Simulation summary

| Compound | Case | Theory | Remark | Result |
|---|---|---|---|---|
| Al(CH3)2Cl* dissociating to Al(CH3)Cl* + CH3* on Al/Cu-terminated θ-CuAl2 (101) | - | r2SCAN+rVV10//rev-vdW-DF2 | the same calculation in rev-vdW-DF2 missed its lab check | Ea from the adsorbed reactant 0.47 eV; apparent activation barrier, referenced to the gas-phase reactant -1.02 eV |
| reaction Ni(dmap)2* → Ni(dmap)* + dmap* on Ni/Si-terminated NiSi(111) | dmap: 1-dimethylamino-2-propoxide | r2SCAN+rVV10//rev-vdW-DF2 | the same calculation in rev-vdW-DF2 missed its lab check | Ea from the adsorbed reactant 0.39 eV; apparent activation barrier, referenced to the gas-phase reactant -4.68 eV |
| surface reaction Ru(CH2CHCH2)2_ads → Ru(CH2CHCH2)_ads + CH2CHCH2_ads over Ru(0001) | - | optB88-vdW//rev-vdW-DF2 | the same calculation in rev-vdW-DF2 missed its lab check; close to its periodic image, so may depend on the cell's size | Ea from the adsorbed reactant 0.36 eV |
| dissociation of adsorbed RhCl3 into adsorbed RhCl2 and Cl on CO-precovered Rh(111) (9.9 CO per nm²) | cell cross-section 1.01 nm^2 | r2SCAN+rVV10//rev-vdW-DF2 | the same calculation in rev-vdW-DF2 missed its lab check on clean surfaces' barriers; the slab's lower magnetic state isn't used | Ea from the adsorbed reactant 0.68 eV; apparent activation barrier, referenced to the gas-phase reactant -1.78 eV |